Computed values

When the (110) face of tetragonal Pb$_3$Sn$_2$S$_3$Se$_2$ in I4mm (film thickness 11.8 Å) is calculated with WC (remark: doubtful: it includes the strain energy of another functional's geometry), the surface energy is 0.31 J/m2. When the (10-10) face of hexagonal CaY$_2$Cu$_6$ in P6/mmm (film thickness 6.3 Å) is calculated with AM05 (remark: doubtful: it includes the strain energy of another functional's geometry), the surface energy is 1.67 J/m2. When the (10-10) surface of MgCu5 in R32 (7.8 Å film) is calculated with GGA-PBEsol, the surface energy is 1.59 J/m2. We ran PET-MAD-S 1.6 (machine-learned potential) on the (11-20) face of trigonal HfV$_3$In$_2$C$_2$ in P3m1 (film thickness 6.1 Å) and found that its surface energy is 2.20 J/m2. We ran HSE06 hybrid DFT on the (110) surface of Nb8Ir in I4/mmm (13.7 Å film) (remark: doubtful: it includes the strain energy of another functional's geometry) and found that its surface energy is 2.63 J/m2. We ran PET-OMAD-S (machine-learned potential) on the (001) surface of Ba2Se3 in P-1 (19.5 Å film) and found that its surface energy is 0.26 J/m2. When the (100) face of tetragonal Ti$_4$CuBi$_2$ in I4/mcm (film thickness 10.5 Å) is calculated with GGA-PBEsol, the surface energy is 1.49 J/m2. We ran r2SCAN+rVV10 on the (001) face of monoclinic Zr$_2$In in C2/m (film thickness 13.8 Å) and found that its surface energy is 1.73 J/m2. We ran vdW-DF-cx on the (0001) face of hexagonal Ba$_3$RhC$_3$N$_3$ in P6$_3$/m (film thickness 5.7 Å) (remark: doubtful: it includes the strain energy of another functional's geometry) and found that its surface energy is 0.73 J/m2. When the (001) face of orthorhombic Y$_2$HfO$_5$ in Cmcm (film thickness 5.4 Å) is calculated with GGA-PBEsol, the surface energy is 1.44 J/m2. We ran HISS on the (100) face of orthorhombic HgGeSe in Pmn2$_1$ (film thickness 11.6 Å) (remark: doubtful: it includes the strain energy of another functional's geometry) and found that its surface energy is 0.15 J/m2. We ran GGA-PBEsol on the (110) face of tetragonal Nb$_5$Mn$_4$Ru in P4/mmm (film thickness 8.6 Å) and found that its surface energy is 2.73 J/m2. When the (001) face of orthorhombic NbRuP in Pnma (film thickness 7.1 Å) is calculated with HSEsol (remark: doubtful: it includes the strain energy of another functional's geometry), the surface energy is 3.20 J/m2. When the (110) face of tetragonal Pb$_3$SnS$_2$Se$_2$ in P4/mmm (film thickness 8.9 Å) is calculated with GGA-PBEsol, the surface energy is 0.31 J/m2. When the (110) face of tetragonal Ta$_2$NbMo$_3$ in P4/mmm (film thickness 9.0 Å) is calculated with HSE06 hybrid DFT (remark: doubtful: it includes the strain energy of another functional's geometry), the surface energy is 2.92 J/m2. When the (110) face of cubic LiMgPtSb in F-43m (film thickness 4.6 Å) is calculated with rMS-RPBEl (remark: doubtful: it includes the strain energy of another functional's geometry), the surface energy is 0.65 J/m2. When the (010) face of orthorhombic ordered Sc$_{0.6}$Ga$_{0.4}$N in Immm (film thickness 8.9 Å) is calculated with HSE06 hybrid DFT, the surface energy is 1.03 J/m2. We ran OFR2 on the (0001) face of trigonal Au$_7$Ag$_2$ in P-31m (film thickness 14.2 Å) (remark: doubtful: it includes the strain energy of another functional's geometry) and found that its surface energy is 0.86 J/m2. We ran HSE06 hybrid DFT on the (11-20) surface of TiCuAl in P-6m2 (6.3 Å film) (remark: doubtful: it includes the strain energy of another functional's geometry) and found that its surface energy is 1.93 J/m2. We ran r2SCAN+SOC on the (10-10) face of trigonal CaAu$_2$AgAl$_2$ in P-3m1 (film thickness 7.7 Å) (remark: doubtful: it includes the strain energy of another functional's geometry) and found that its surface energy is 1.30 J/m2. We ran r2SCAN meta-GGA on the (001) surface of CaZnAs in C2/m (12.7 Å film) and found that its surface energy is 0.49 J/m2. We ran PET-OMat-S (machine-learned potential) on the (001) surface of HfZn2Ga2 in Cmcm (7.7 Å film) and found that its surface energy is 1.32 J/m2. When the (11-20) surface of Cu3Al4 in R3m (5.5 Å film) is calculated with DFT-LDA (remark: doubtful: it includes the strain energy of another functional's geometry), the surface energy is 1.26 J/m2. We ran HSE06 hybrid DFT on the (100) face of orthorhombic TaW$_5$Mo in Fmm2 (film thickness 7.9 Å) (remark: doubtful: it includes the strain energy of another functional's geometry) and found that its surface energy is 4.17 J/m2. When the (11-20) surface of InBiTe2 in R-3m (6.7 Å film) is calculated with DFT-LDA (remark: doubtful: it includes the strain energy of another functional's geometry), the surface energy is 0.52 J/m2. When the (100) surface of NbPd2 in I4/mmm (10.0 Å film) is calculated with mBEEF (remark: doubtful: it includes the strain energy of another functional's geometry), the surface energy is 2.37 J/m2. We ran PBEsol+D3(BJ) on the (100) face of tetragonal SrCaGe in P4/nmm (film thickness 7.3 Å) (remark: doubtful: it includes the strain energy of another functional's geometry) and found that its surface energy is 0.92 J/m2. We ran optB88-vdW on the (100) surface of La4HfAs5 in I4 (14.1 Å film) (remark: doubtful: it includes the strain energy of another functional's geometry) and found that its surface energy is 1.07 J/m2. When the (010) face of monoclinic Bi$_2$AsS$_2$ in C2/m (film thickness 6.1 Å) is calculated with GGA-PBEsol, the surface energy is 0.66 J/m2. When the (010) surface of La2In in Pnma (5.5 Å film) is calculated with r2SCAN+SOC (remark: doubtful: it includes the strain energy of another functional's geometry), the surface energy is 0.74 J/m2. When the (100) face of monoclinic Pt$_6$Ni$_5$Al in C2/m (film thickness 6.5 Å) is calculated with PET-OMat-S (machine-learned potential), the surface energy is 1.63 J/m2. We ran r2SCAN+rVV10 on the (100) face of tetragonal Rh$_3$Sn in I4/mmm (film thickness 7.9 Å) (remark: doubtful: it includes the strain energy of another functional's geometry) and found that its surface energy is 2.16 J/m2.